Simulation summary

According to HSE06 at r2SCAN's lattice, a pair made of a substitutional Al impurity and the C interstitial in diamond cubic elemental silicon (charge 0, C2v symmetry, local vibrational mode: the 2nd highest of 3, shared by the defect's C and Al) has an ω_harm (64-site cell, 1 k-point) of 756 cm-1.

According to HSE06 at r2SCAN's lattice, a pair made of Si-site C and Si-site Zr in alpha-quartz silicon(IV) oxide (charge 0, C1 symmetry, local vibrational mode: the 2nd highest of 5, mainly a stretch of O-C, in a phonon gap) (remark: its lab check passed, but had no case like this; the structure may be metastable in r2SCAN) has a harmonic vibrational frequency of 1052 cm-1.